hexagonal YNiSi in P-6m2
functional: GGA-PBEsol
density ρ: 5.61 g/cm^3
ΔE vs. competing phases: 46 meV atom⁻¹
total density of states (TDOS) at E_F: 0.81 per eV per atom

hexagonal CrAs in P6_3/mmc
functional: r2SCAN+rVV10
density ρ: 6.38 g/cm^3
cohesive energy: 3.82 eV per atom
total density of states (TDOS) at E_F: 0.323 per eV per atom
measured: CrAs (B31 (MnP type), Pnma): density = 6.81 g/cm³

orthorhombic RbFeO2 in P2_12_12_1
functional: r2SCAN+U
density ρ: 4.26 g/cm^3
ΔE vs. competing phases: -84 meV atom⁻¹

orthorhombic SnIrS4 in Pnma
functional: r2SCAN+rVV10
density ρ: 6.26 g/cm^3
ΔE vs. competing phases: 11 meV atom⁻¹
cohesive energy: 4.41 eV per atom

Ti2RuO6 in P21/c
functional: r2SCAN+U
density ρ: 5.14 g/cm^3

monoclinic TiSbTe4 in C2/m
functional: r2SCAN+rVV10
density ρ: 5.95 g/cm^3
ΔE vs. competing phases: 62 meV atom⁻¹
cohesive energy: 3.36 eV per atom
total density of states (TDOS) at E_F: 0.14 per eV per atom

monoclinic NbWS5 in Pm
functional: r2SCAN+rVV10
density ρ: 5.16 g/cm^3
ΔE vs. competing phases: 30 meV atom⁻¹
cohesive energy: 5.28 eV per atom
total density of states (TDOS) at E_F: 0.06 per eV per atom

triclinic Au2O3Se3S in P1
functional: r2SCAN+rVV10
density ρ: 6.59 g/cm^3
ΔE vs. competing phases: -4 meV atom⁻¹

LaCuO3 in Fd-3m
functional: r2SCAN+U
density ρ: 6.32 g/cm^3
ΔE vs. competing phases: 672 meV atom⁻¹
total density of states (TDOS) at E_F: 0.25 per eV per atom

cubic In2SiF6 in Fm-3m
functional: r2SCAN+rVV10
density ρ: 4.26 g/cm^3
ΔE vs. competing phases: 26 meV atom⁻¹
cohesive energy: 4.44 eV per atom

tetragonal MnCo3H in I4mm
functional: r²SCAN
density ρ: 8.04 g/cm^3
ΔE vs. competing phases: 152 meV atom⁻¹
cohesive energy: 3.89 eV per atom
total density of states (TDOS) at E_F: 0.65 per eV per atom

tetragonal Ga5RuO4 in P4/mmm
functional: r²SCAN
density ρ: 6.57 g/cm^3
ΔE vs. competing phases: 398 meV atom⁻¹
cohesive energy: 4.32 eV per atom

tetragonal Li10Ca9B48Te2F10 in P4/mmm, spin-restricted
functional: r2SCAN+rVV10
density ρ: 2.73 g/cm^3
cohesive energy: 5.63 eV per atom
total density of states (TDOS) at E_F: 0.035 per eV per atom

hexagonal CdPo in P6_3mc
functional: GGA-PBEsol
density ρ: 7.13 g/cm^3
ΔE vs. competing phases: 5 meV atom⁻¹
total density of states (TDOS) at E_F: 0.00 per eV per atom
measured: CdPo (sphalerite, F-43m): density = 7.2 g/cm³

Y2Mn2O3Se2 in I4/mmm
functional: r²SCAN
density ρ: 5.50 g/cm^3
ΔE vs. competing phases: 82 meV atom⁻¹
cohesive energy: 5.63 eV per atom

rhombohedral LaSn3Si3 in R-3
functional: r²SCAN
density ρ: 5.63 g/cm^3
cohesive energy: 4.25 eV per atom
total density of states (TDOS) at E_F: 0.338 per eV per atom

orthorhombic NaPdZn in Amm2
functional: r²SCAN
density ρ: 5.03 g/cm^3
cohesive energy: 2.54 eV per atom
total density of states (TDOS) at E_F: 0.297 per eV per atom

monoclinic MnScN2 in C2/m
functional: r²SCAN
density ρ: 5.03 g/cm^3
ΔE vs. competing phases: 47 meV atom⁻¹
cohesive energy: 5.55 eV per atom

orthorhombic Cr4Sb2P3 in Pmn2_1
functional: r2SCAN+rVV10
density ρ: 5.90 g/cm^3
ΔE vs. competing phases: 39 meV atom⁻¹
cohesive energy: 3.85 eV per atom
total density of states (TDOS) at E_F: 0.17 per eV per atom

trigonal In2MoO3 in P3
functional: r²SCAN
density ρ: 6.64 g/cm^3
ΔE vs. competing phases: 60 meV atom⁻¹
cohesive energy: 4.67 eV per atom
total density of states (TDOS) at E_F: 0.13 per eV per atom

monoclinic IrTa2O7 in C2/c
functional: r2SCAN+rVV10
density ρ: 9.69 g/cm^3
ΔE vs. competing phases: 51 meV atom⁻¹
cohesive energy: 6.86 eV per atom
total density of states (TDOS) at E_F: 0.07 per eV per atom

monoclinic Co3RhSi2 in P2_1/m
functional: r²SCAN
density ρ: 8.27 g/cm^3
ΔE vs. competing phases: 39 meV atom⁻¹
cohesive energy: 5.24 eV per atom
total density of states (TDOS) at E_F: 0.56 per eV per atom

hexagonal Mg2MoCr3C2 in P6_3/mmc
functional: r²SCAN
density ρ: 5.04 g/cm^3
ΔE vs. competing phases: 131 meV atom⁻¹
cohesive energy: 4.25 eV per atom
total density of states (TDOS) at E_F: 0.38 per eV per atom

monoclinic MgRu2O5 in P2_1/c
functional: r²SCAN
density ρ: 6.22 g/cm^3
ΔE vs. competing phases: 58 meV atom⁻¹
cohesive energy: 5.14 eV per atom
total density of states (TDOS) at E_F: 0.10 per eV per atom

monoclinic Sc6Si in C2/m
functional: r²SCAN
density ρ: 3.04 g/cm^3
ΔE vs. competing phases: 62 meV atom⁻¹
cohesive energy: 4.37 eV per atom
total density of states (TDOS) at E_F: 0.79 per eV per atom

monoclinic Sc2NbO5 in P2_1/c
functional: r²SCAN
density ρ: 4.18 g/cm^3
ΔE vs. competing phases: 69 meV atom⁻¹
cohesive energy: 7.00 eV per atom

trigonal ScBePS in P3m1
functional: r2SCAN+rVV10
density ρ: 2.88 g/cm^3
ΔE vs. competing phases: 105 meV atom⁻¹
cohesive energy: 5.05 eV per atom

La2PdGe2 in I41md
functional: r²SCAN
density ρ: 7.10 g/cm^3
ΔE vs. competing phases: 43 meV atom⁻¹
cohesive energy: 4.90 eV per atom
total density of states (TDOS) at E_F: 0.48 per eV per atom

orthorhombic YGa3N4 in Cmc2_1
functional: r²SCAN
density ρ: 5.92 g/cm^3
ΔE vs. competing phases: 101 meV atom⁻¹
cohesive energy: 4.85 eV per atom

orthorhombic CuZnIn in Imma
functional: r2SCAN+rVV10
density ρ: 8.55 g/cm^3
ΔE vs. competing phases: 87 meV atom⁻¹
cohesive energy: 2.83 eV per atom
total density of states (TDOS) at E_F: 0.29 per eV per atom

triclinic Ag2Ta2Se5 in P1
functional: r2SCAN+rVV10
density ρ: 7.95 g/cm^3
ΔE vs. competing phases: 76 meV atom⁻¹
cohesive energy: 4.65 eV per atom
total density of states (TDOS) at E_F: 0.36 per eV per atom

K2ReCl2F4 in Pnma
functional: r²SCAN
density ρ: 3.51 g/cm^3
ΔE vs. competing phases: 35 meV atom⁻¹
cohesive energy: 4.05 eV per atom